Computed values

At the r2SCAN level, NdRu3B2 [P6/mmm] shows an ω_p of 4.44 eV, a √⟨v_F²⟩ of 4.15 ×10⁵ m/s, a ρ_0λ product of 11.3 ×10⁻¹⁶ Ω m², a minimum plasma frequency of 4.08 eV, a max. plasma freq. of 5.09 eV and a ρλ product along the best axis of 9.48 ×10⁻¹⁶ Ω m².